Simulation summary

Formula	Symmetry	Case	Theory	Result
diamond cubic Si	-	pair made of a substitutional Al atom and a substitutional Ga atom (AlSi–GaSi), charge -1, spin 1/2, about C3v symmetry, nucleus: Si with 3 Si at 2.34 to 2.36 Å and 1 Ga at 2.37 Å, 2.37 Å from the atom with the most spin, mean of 3 alike	HSE	spin density integrated over the atom's Voronoi cell 0.029 electrons; integrated s spin density inside the atomic PAW sphere 0.001 electrons; l = 1 component of the spin population in the atom's PAW sphere 0.007 electrons; d contribution to the site's PAW-sphere spin magnetisation 0.003 electrons
4H-SiC	No. 186	pair made of As substituting for Si and O substituting for C (AsSi–OC), 4H polytype, charge +2, spin 1/2, on the hexagonal site of C and the quasi-cubic site of Si, about Cs symmetry, nucleus: Si with 4 C at 1.86 to 1.89 Å, 2.97 Å from the atom with the most spin, mean of 2 alike	r²SCAN on HSE06 geometries	spin density integrated over the atom's Voronoi cell 0.023 electrons